Simulation summary

Se at the site of a nitrogen dangling bond with two Si neighbours and one Ga neighbour, near a Si$_{3}$N$_{4}$–polar GaN interface (interface 1 between GaN (Ga face, (0001)) and amorphous Si$_{3}$N$_{4}$, 1.4 Å into the Si$_{3}$N$_{4}$) was studied in HISS (remark: one site in one model; not checked against measurements), where its passivation reaction energy (negative if exothermic) exchanging atoms with trigonal Se and N2 molecules (Fermi level at mid-gap of GaN) equals -0.52 eV.